With HSE06, we obtain for Os on Ti's site in rutile TiO2 (space group P42/mnm) (charge +1, spin 3/2, about D2h symmetry, nucleus: Ti with 6 O at 1.91 to 2.01 Å, 3.6 Å from the atom with the most spin, mean of 4 alike) (remark: not checked against measurements) a quadrupole coupling eQVzz/h of ⁴⁷Ti of -17.9 MHz and a field-gradient asymmetry η of 0.28.